Calculated properties

Within PBEsol, Mg3AlSc2Cd2 (Immm) is found to have an atomic volume of 20.4 Å³ per atom.

Within PBEsol, monoclinic Bi₆Sb₄SeS (C2/m, no. 12) is found to have an atomic volume of 29.5 Å³ per atom.

Within PBEsol, Zr2FeSi2 (C2/m) is found to have a DOS near EF (about ±0.2 eV) of 0.555 states/eV per atom, a shear modulus (VRH average) of 105.7 GPa, a Hill Young's modulus EH of 262.4 GPa, a Poisson's ratio (Voigt–Reuss–Hill average) of 0.242, a longitudinal sound speed in the polycrystalline material of 7.056 km s⁻¹ and a polycrystalline transverse sound velocity of 4.118 km s⁻¹.

monoclinic FePtTe₄ (P2/m, no. 10) was studied in r2SCAN, where its magnetic moment equals 0.18 μB/atom.

Within HSE03, the (10-10) surface of Sc8Te (P-62m) (7.2 Å film) is found to have an E_vac − EF of 3.40 eV.

The La_Np defect in tetragonal YNpSb₂ (P4/mmm, no. 123) (substituted fraction x = 1/8) was studied in PBEsol, where its substitution energy equals -2.44 eV.

Within PBEsol, cubic RhAsTe(001) (P2₁3, no. 198) (d_slab = 9.2 Å) is found to have an E_vac − EF of 4.82 eV.

tetragonal La₄In₂O (I4/mmm, no. 139) was studied in r2SCAN, where its atomic volume equals 30.3 Å³ per atom.